## gaseous ZnH(vinyl), name: hydrido(vinyl)zinc
ωB97M-V//ωB97X-D3(BJ) results
remark: not checked against measurements
VIE: 9.99 eV
adiabatic ionization potential: 9.18 eV

## gaseous FeBr(CO), name: bromo(carbonyl)iron
B2GP-PLYP-D3(BJ)//ωB97X-D3(BJ) results
remark: not checked against measurements
VIE: 8.99 eV
adiabatic ionization potential: 8.37 eV
electron affinity (vertical): 0.71 eV
adiabatic electron affinity (EA_a): 1.02 eV
anion VDE: 1.18 eV

## gaseous SnMe2(SiH3), name: dimethyl(silyl)tin
PBE0-D3(BJ)//ωB97X-D3(BJ) results
remark: not checked against measurements
VIE: 7.22 eV
adiabatic ionization potential: 6.42 eV
electron affinity (vertical): 1.11 eV
adiabatic electron affinity (EA_a): 1.83 eV
anion VDE: 2.30 eV

## gaseous CrH2, name: chromium dihydride
r2SCAN-D4//ωB97X-D3(BJ) results
remark: not checked against measurements
VIE: 8.81 eV
IP_ad (cation rearranges during geometry optimization): 6.70 eV
electron affinity (vertical): 0.63 eV
adiabatic electron affinity (EA_a): 1.27 eV
anion VDE: 1.98 eV

## gaseous GaCl(OMe), name: chloro(methoxo)gallium
PBE0-D3(BJ)//ωB97X-D3(BJ) results
remark: not checked against measurements
VIE: 8.82 eV
adiabatic ionization potential: 7.82 eV
electron affinity (vertical): 1.91 eV
adiabatic electron affinity (EA_a): 2.59 eV
anion VDE: 3.17 eV

## gaseous NI2, name: nitrogen diiodide
B2GP-PLYP-D3(BJ)//ωB97X-D3(BJ) results
remark: not checked against measurements
VIE: 8.66 eV
electron affinity (vertical): 2.08 eV
EA (adiabatic, anion made up of loosely associated fragments): 2.35 eV
vertical detachment energy of the anion (weakly bound fragments): 3.61 eV

## gaseous IrO2I, name: iododioxoiridium
PBE0-D3(BJ)//ωB97X-D3(BJ) results
remark: not checked against measurements
VIE: 9.68 eV
adiabatic ionization potential: 9.63 eV
adiabatic electron affinity (EA_a): 2.58 eV

## gaseous MoCl3(NCMe)2, name: bis(acetonitrile)trichloromolybdenum
r2SCAN-D4//ωB97X-D3(BJ) results
remark: not checked against measurements
VIE: 6.36 eV
adiabatic ionization potential: 5.86 eV
electron affinity (vertical): 0.84 eV
EA (adiabatic, anion made up of loosely associated fragments): 1.60 eV
vertical detachment energy of the anion (weakly bound fragments): 2.94 eV

## gaseous TiI3, name: titanium triiodide
r2SCAN-D4//ωB97X-D3(BJ) results
VIE: 8.01 eV

## gaseous Fe(PF3), name: (trifluorophosphine)iron
CCSD(T)//ωB97X-D3(BJ) results
remark: not checked against measurements; a ground state's spin is unsure
VIE: 6.72 eV
adiabatic ionization potential: 6.58 eV

## gaseous SiFBr2, name: dibromofluorosilyl radical
ωB97M-V//ωB97X-D3(BJ) results
remark: not checked against measurements
VIE: 9.04 eV
electron affinity (vertical): 2.08 eV
adiabatic electron affinity (EA_a): 3.08 eV
anion VDE: 3.80 eV

## gaseous TaCl3(NMe2), name: trichloro(dimethylamido)tantalum
B2GP-PLYP-D3(BJ)//ωB97X-D3(BJ) results
remark: not checked against measurements
VIE: 6.69 eV
adiabatic ionization potential: 6.28 eV
electron affinity (vertical): 0.45 eV

## gaseous CF3CF=CHF, name: (Z)-1,2,3,3,3-pentafluoropropene
PBE0-D3(BJ)//ωB97X-D3(BJ) results
VIE: 10.91 eV
adiabatic ionization potential: 10.35 eV

## gaseous SiF3(OMe), name: trifluoro(methoxy)silane
PBE0-D3(BJ)//ωB97X-D3(BJ) results
remark: not checked against measurements
VIE: 11.95 eV
adiabatic ionization potential: 11.01 eV

## gaseous AsO2Br, name: bromodioxoarsenic
ωB97M-V//ωB97X-D3(BJ) results
remark: not checked against measurements
VIE: 11.78 eV
adiabatic ionization potential: 11.25 eV
electron affinity (vertical): 1.58 eV
adiabatic electron affinity (EA_a): 3.08 eV
anion VDE: 4.13 eV

## gaseous As(OMe)2, name: dimethoxoarsenic
CCSD(T)//ωB97X-D3(BJ) results
remark: not checked against measurements
VIE: 7.80 eV
adiabatic ionization potential: 6.90 eV
electron affinity (vertical): 0.69 eV
adiabatic electron affinity (EA_a): 0.97 eV
anion VDE: 1.15 eV